According to SOGGA, Co5Cr2Ta (Cmmm) has a formation energy per atom of 0.03 eV per atom.
According to vdW-DF2, PtNiAl2 (Fm-3m) has a mean density of states in a window of roughly ±0.4 eV centred on EF of 0.392 states/eV per atom.